According to PBEsol, the Hf<sub>Y</sub> defect (site 1 of 2) in AlSc<sub>2</sub>Y<sub>2</sub>N<sub>5</sub> [R3m] (1 in 6) has a cell length a of 3.212 Å, a c-axis length of 39.02 Å, an avg. dopant–NN distance (6 neighbors) of 2.235 Å and a relative change in volume per atom of -1.864 %. At the PBEsol level, ordered W<sub>0.5</sub>Mo<sub>0.5</sub>(001) [Imma] (13.3 Å film) shows a specific surface energy of 3.35 J/m2.